PBEsol+D3(BJ) gives a (111)-oriented surface of strontiofluorite (strontium difluoride) (6.7 Å thick layer) a computed lowest direct band-gap energy E_dir of 7.084 eV.

MACE-MPA-0 (machine-learned potential) gives Sn3PbS4 (space group Pm-3m) a frequency of the highest optical mode at Γ in the computed cell of 130.2 1/cm.

PET-OMAD-S+D3(BJ) (machine-learned potential) predicts that a neutral Ga-on-In antisite (next to 1 As and 3 P) in In3Ga2P3As2 (space group Cm) (30-atom cell, from the pure elements) has a formation energy E_f of -0.32 eV.

DFT (PBEsol) predicts that a (100)-oriented AgCu2Sn surface (space group Pmmn) (4.4 Å thick layer) has a specific surface energy of 0.95 J/m^2.

r2SCAN meta-GGA gives an Al dopant on an In site (Al_In) (site 4 of 4) in ordered InP0.75As0.25 (space group R3m) (1-in-16 replacement) a cell parameter a of 4.191 Å, a cell parameter along the c axis of 41.07 Å, an average distance from the impurity site to the 4 nearest atoms of 2.422 Å and a volume change per atom of -1.444 %.

DFT (PBE) predicts that a neutral B interstitial (B_i) in LaBN2 (space group P-1) (supercell size: 24 atoms, reference: pure elements) (remark: doubtful: it includes the strain energy of another functional's geometry) has a formation energy E_f of 3.82 eV.

r2SCAN+rVV10 gives a neutral Sb interstitial in Sb2Se2Te (space group R-3m) (35-atom cell, from the pure elements) (remark: doubtful: it includes the strain energy of another functional's geometry) a formation energy E_f of 2.92 eV.

DFT (PBEsol) gives a neutral Mo vacancy defect (Vac_Mo) in Mo6PtAl (space group Pm-3) (supercell size: 32 atoms) an average nearest-neighbor outward relaxation at the defect site of -0.016 Å and a displacement d_max of the most displaced host atom of 0.146 Å.